DFT results

Na2 O6 Te1 Ti1 (R-3, rhombohedral) | the RPA on the volume (on PBEsol's orbitals) | volume by the RPA: 11.06 Å³ per atom